First-principles data

crystal & symmetry & case & method & remark & result \\
\hline
MgIrP (magnesium iridium phosphide) & #187 & - & TM & doubtful & mean Fermi velocity 5.705 10⁵ m/s \\
As6 B7 N1 & #146 & - & GGA-PBEsol & without LO-TO splitting & top optical phonon 811 cm⁻¹ \\
In$_{2}$Au$_{3}$As$_{5}$ (indium gold arsenide) & #160 & on the lattice of In2Au3Sb5 & r²SCAN & - & density of states within about 0.2 eV of the Fermi level 0.665 states/eV per atom \\
MgCdSTe & P3m1 & +1% uniaxial strain along [0001] & HSE & without LO-TO splitting & top optical phonon 340 cm⁻¹ \\